PET-OMat-S (machine-learned potential) predicts that Hf1 N4 V2 Zr1 [R3m, rhombohedral] has a volume of 10.4 Å³/atom.
DFT (PBEsol) gives Ag2 S3 Si1 [P21/c, monoclinic] ((001) biaxial strain, ε = +2%) a volume of 20.8 Å³/atom.
optPBE-vdW predicts that Cr1 S4 Ti4 [I4/m, tetragonal] has a volume of 15.9 Å³/atom.
DFT (r2SCAN) predicts that Bi1 Gd4 S4 Sb1 [P4/mmm, tetragonal] has a volume of 28.1 Å³/atom.
optB86b-vdW predicts that Co3 Si1 [Pm-3m, cubic] (spin-paired calculation) has a volume of 10.3 Å³/atom.
DFT (PBEsol) gives Fe1 V3 [Pm-3n, cubic] a volume of 12.1 Å³/atom.
DFT (PBEsol) gives Au1 Cd1 K1 S2 [P2/c, monoclinic] a volume of 25.3 Å³/atom.
SevenNet-0 (machine-learned potential) gives TaWIr6 [P-6m2] (-1% biaxial strain in the (0001) plane) a volume of 14.9 Å³/atom.